First-principles data

gaseous Nb(OEt), name: ethoxoniobium by B2GP-PLYP-D3(BJ)//ωB97X-D3(BJ) (remark: the singlet is spin-contaminated, so the true gap may differ much) → electronic energy of the singlet state with respect to the quintet state 0.47 eV
reaction HiPr-amd* → iPr-amd* + H* on Al-terminated θ-CuAl2(001), HiPr-amd: N,N'-diisopropylacetamidine, iPr-amd: N,N'-diisopropylacetamidinate by harmonic transition-state theory on rev-vdW-DF2 (remark: this method missed its lab check on barriers) → base-10 logarithm of the forward reaction rate constant in s⁻¹ at 200 °C 3.8, base-10 logarithm of the forward reaction rate constant in s⁻¹ at 300 °C 5.6, base-10 logarithm of the forward reaction rate constant in s⁻¹ at 400 °C 6.8, common logarithm of the rate constant of the back reaction in s⁻¹ per site, at 300 °C and unit coverages 1.5, reactive sticking coefficient at 300 °C (log10) -0.1
m-HfO2, (C_{O}–Si_{Hf}) defect complex, charge +3, spin 1/2, on the O site with 3 Hf at a mean 2.08 Å, about C1 symmetry, nucleus: Hf with 6 O at 2.02 to 2.23 Å and 1 C at 2.71 Å, 2.71 Å from the atom with the most spin by PBEsol on HSE06 geometries → Voronoi spin population of the atom 0.077 electrons
amorphous InGaZnO4, Zn atom (neighbours O at 1.87, 1.99, 2.00 and 2.02 Å; H at 1.84 Å; nearest metal Zn at 2.82 Å; 1.84 Å from the defect) at an O vacancy holding two H (charge +1; as two H on metals; the missing O was bonded to 2 In, 1 Ga and 1 Zn; nearest metals Ga at 2.1 Å, In at 2.2 Å, Zn at 2.3 Å, In at 2.5 Å and Zn at 3.2 Å) by LAK on r²SCAN geometries (remark: a learned potential made the glass; the structure isn't a minimum in HSE06; this form is never the stable one in HSE06) → s contribution to the local spin moment in the PAW sphere -0.013 electrons, on-site p spin magnetisation within the PAW radius -0.007 electrons, n_d↑ − n_d↓ in the atom's PAW sphere 0.090 electrons
amorphous hydrogenated silicon carbide (a-SiC:H) containing 42 at.% hydrogen (Si40C44H60 model), reaction Si-H + H2O → Si-OH + H2 of one molecule with one Si-H bond, one representative site, reacting bond 1.48 Å, attacked Si coordinated by H (1.48 Å) and 3 C (1.87, 1.89, 1.90 Å), leaving H by 1 Si by PBE0-D3(BJ) on r²SCAN+rVV10 geometries (remark: not checked against measurements; the glass is a bond-switching model) → pre-reaction complex (PRC) formation energy from the free gas molecule and the empty glass host -0.31 eV
Ge(100)-(2×1):Cl with one Cl on each dimer atom, etch step (*Ge)GeCl3 → *GeCl + GeCl2(g) (GeCl2 leaving; once the site has reacted with 2 Cl2), 1.28 nm² supercell by HSE06-D3(BJ)//r²SCAN+rVV10 with a ωB97M-V cluster correction (remark: r2SCAN+rVV10 missed its lab check on desorption; includes the strain of a crowded layer) → net reaction energy after product desorption 0.16 eV, desorption energy (E_des) of the gas-phase product 0.36 eV
gaseous WCp(CO)2, name: dicarbonyl(cyclopentadienyl)tungsten by B2GP-PLYP-D3(BJ)//ωB97X-D3(BJ) (remark: not checked against measurements; a ground state's spin is unsure) → vertical ionisation energy (VIE) 7.13 eV, vertical first electron affinity 1.61 eV, adiabatic electron affinity EA_ad 1.82 eV, anion VDE 1.97 eV
adsorbate-free Ge(001)-(2×1), reaction SiH3CH3(g) → SiH2CH3* + H* (dissociative adsorption; SiH2CH3 goes to the Sn atom and H to the Ge atom) at neighbouring atoms of two dimers in one row (bare Ge and bare Sn), 2.56 nm² supercell by transition-state theory on HSE06-D3(BJ)//r²SCAN+rVV10 (remark: r2SCAN+rVV10 missed its lab check on barriers) → decadic logarithm of the rate per available site in 1/s, from the gas phase over the barrier, at 1 Torr and 300 °C -0.7, decadic logarithm of the rate per available site in 1/s, from the gas phase over the barrier, at 1 Torr and 400 °C -0.3, decadic logarithm of the rate per available site in 1/s, from the gas phase over the barrier, at 1 Torr and 500 °C 0.1, log10[k(300 °C)/s⁻¹], starting from the adsorbed state 4.8, log10[k(400 °C)/s⁻¹], starting from the adsorbed state 6.0, log10[k(500 °C)/s⁻¹], starting from the adsorbed state 6.8
Ag single atom on freestanding 1H-MoS2 (monolayer) with a 21.8° tilt grain boundary of 5-7 dislocation cores and S-S bonds by RPBE on r²SCAN+rVV10 geometries (remark: the same calculation in r2SCAN+rVV10 missed its lab check; the path didn't fully converge) → saddle-point energy for permeation relative to the free atom 0.96 eV, transition-state energy for passing through the sheet, relative to an adatom on the pristine sheet 1.11 eV
clean (110) surface of RuAl, C atom (in C4H11NSi; bonded to 2 H, N and C; one of 2 alike) of reacted SiH3(NEt2) (split into C4H11NSi (on Al and Ru) and 2 × H (on Ru)), surface coverage 1.00 nm⁻² by RPBE ΔSCF on r²SCAN+rVV10 geometries (remark: not checked against measurements; other products may be lower) → core-level C 1s binding-energy shift (relative to C bonded to 2 H, N and C in gaseous SiH3(NEt2), after adding the adsorbate-free surface's work function) -1.35 eV
the reaction CCHCHC(C)O* → CCHCHCC* + O* on Rh(211) by rev-vdW-DF2 → length of the breaking C-O bond in the transition state 2.01 angstrom, ν_imag of the transition state (magnitude, slab frozen) 367 cm^-1, net adsorbate charge at the transition state from Bader analysis -1.31 e, ΔE_ZPE‡ for the forward reaction -0.09 eV
clean Ru(0001) vs. SiOCH modelled as methylated a-SiO2 with 2.8 Si-CH3/nm² and 1.4 OH/nm², initial uptake of dicarbonyl(cyclopentadienyl)(ethyl)ruthenium with no inhibitor, precursor supplied at 10 Pa by transition-state theory on rev-vdW-DF2//r²SCAN+rVV10 (no better than guessing on published processes) (remark: this method missed its lab check on sticking probabilities; first steps on ideal surfaces, not a film's selectivity; one patch of a glass that a learned potential made; the slab may have a lower form; this approach missed its lab check on selectivity; uptake on Ru(0001) may be too high) → log10 of the ratio of the uptake rate on Ru(0001) to that on SiOCH at 150 °C 14.3, log10 of the ratio of the uptake rate on Ru(0001) to that on SiOCH at 250 °C 11.8, log10 of the ratio of the uptake rate on Ru(0001) to that on SiOCH at 350 °C 10.4